First-principles data

HSE06 on r2SCAN geometries run on amorphous InGaZnO4 (cooled at 270 K/ps), O atom (bonded to 2 In and 1 Ga; 2.60 Å from the defect) at an O vacancy holding one H (charge -1; as H on metal; the missing O was bonded to 2 In and 2 Ga; nearest metals Ga at 1.8 Å, Ga at 2.3 Å, In at 2.5 Å, Zn at 3.4 Å and In at 3.5 Å) (remark: such values missed their lab check; a learned potential made the glass; the structure isn't a minimum in HSE06; it may ionize in a larger cell; metals trap two of the electrons, and in HSE06 such forms are almost never as stable as charge +1; includes a lasting rearrangement of the glass) finished: ¹⁷O quadrupole coupling C_Q (eQV_zz/h) = 4.53 MHz